First-principles data

interstitial O near the a-HfO2/a-Al2O3 interface, 4.9 Å into the amorphous Al2O3 from interface 1, bonded to 2 Al + 1 O at charge 0, bonded to 3 Al at charge -2
functional: HSE
remark: one site in one model; a metastable level; the defect moves or rebonds away from this site; not converged with the cell's size; its depth differs with its charge; this method missed its lab check
Et − Ev (-1/-2), a-Al2O3: 1.82 eV
(-1/-2) charge transition level below the CBM of amorphous Al2O3: 3.61 eV

monoclinic hafnium dioxide in #14, pair made of a lutetium-on-hafnium substitution and a lutetium-on-hafnium substitution, charge -1, spin 1/2, about C1 symmetry, nucleus: O with 2 Hf at 2.01 to 2.03 Å and 1 Lu at 2.25 Å, 2.79 Å from the atom with the most spin
functional: PBEsol on HSE06 geometries
remark: this charge is never the stable one
isotropic part of the ¹⁷O hyperfine tensor: -2.61 MHz
anisotropic ¹⁷O hyperfine coupling constant b (A∥ = a + 2b): -8.47 MHz
¹⁷O quadrupole coupling constant: 1.15 MHz
∫(ρ↑ − ρ↓) dV over the atom's Voronoi cell: 0.053 electrons

amorphous oxide of In and Zn in the atomic ratio 1:3, O atom (bonded to 1 In and 3 Zn; 3.84 Å from the defect) (the higher in shift of 2 such) at an O vacancy (charge +2; the missing O was bonded to 4 Zn; nearest metals Zn at 2.2 Å, Zn at 2.4 Å, Zn at 2.5 Å, Zn at 2.8 Å and Zn at 3.5 Å)
functional: r²SCAN
remark: not checked against measurements; a learned potential made the glass; without the cell's charged background, about 0.2 eV higher per unit of positive charge; with the core hole its sign may differ
O 1s binding energy shift without final-state effects, relative to the O average in the defect-free film: 0.38 eV
defect-induced initial-state shift in the O 1s binding energy of the same atom: 0.17 eV

Sn-doped 2H-MoS2 (P63/mmc) with 4.17% of Mo sites substituted (7.7×10²⁰ cm⁻³), bulk layered crystal, periodic array of neutral dopants, at the undoped r2SCAN+rVV10 lattice, site symmetry mm2, no spin-orbit coupling
functional: r²SCAN on r²SCAN+rVV10 geometries
remark: not checked against measurements; another form is close in energy, and other methods may prefer it; its carriers are neither clearly free nor bound; the valence band edge is ill-defined
doping-induced energy shift of the lowest VBM sublevel, minority spin: -0.457 eV
spectral weight of the lowest VBM-derived level (minority spin): 14 %
minority-spin VB edge shift (doped − undoped), second-lowest split level: -0.139 eV
VBM spectral weight in the second lowest of its split levels (minority spin): 18 %
shift on doping of the third-lowest level into which the valence band edge splits, minority spin: 0.018 eV
minority-spin VB-edge spectral weight in the third-lowest split level: 57 %